Simulation summary

Ta₅Ge in P2/m, monoclinic by rev-vdW-DF2 -> computed Eg 0.0 eV
PbSiN₂ in I-42d, tetragonal by HSE06 -> computed Eg 1.0 eV
LaCuGa₂Al in I-4m2, tetragonal, fixed LaAgGa₂Al cell by HSE06 -> computed Eg 0.0 eV
Pt₃CdO₆ in Cmmm, orthorhombic, fixed Pt₃ZnO₆ cell by r2SCAN -> computed Eg 0.6 eV
B3 BeTe, ε_[110] = -2.25%, uniaxial by PBEsol+D3(BJ)+SOC -> computed Eg 1.3 eV [experiment: unstrained BeTe (F-43m): band gap 2.8 eV (indirect)]
TaMoS₃Se in P3m1, trigonal by LDA -> computed Eg 0.0 eV
CaAl₂P₂ in R-3m, rhombohedral by N12-SX -> computed Eg 0.7 eV
AlB2-type TiB2 in P6/mmm, +2.4% biaxial strain in the (10-10) plane by HSE06 -> computed Eg 0.0 eV [experiment: unstrained TiB2 (P6/mmm): band gap 0 eV (a metal, no gap)]
SrCaMgTeO6 in Cm by HSEsol+SOC -> computed Eg 5.1 eV
NaHSe in Cc, monoclinic by HSEsol -> computed Eg 3.6 eV
Rb₂InScS₄ in P-3m1, trigonal by r2SCAN0 -> computed Eg 4.0 eV
Cu₂SnSiS₄ in I-42m, tetragonal by HISS -> computed Eg 1.4 eV
Mg₂ScZrAu₂In₂ in P-4m2, tetragonal by PBEsol -> computed Eg 0.0 eV
NbVF₆ in I4/mmm, tetragonal by HSE06 (remark: doubtful) -> computed Eg 2.2 eV
BaSrMg₃O₅ in Imm2, orthorhombic by HSE06 -> computed Eg 3.1 eV
HfPt₂ in Cmcm, orthorhombic by r2SCAN -> computed Eg 0.0 eV